According to r²SCAN, monoclinic O8SSeTe2 [#8] (remark: doubtful: the cell and its end members may not have kept one structure) has an energy of mixing from TeSO4 and TeSeO4 in the Ima2 structure of -1.097 meV/atom.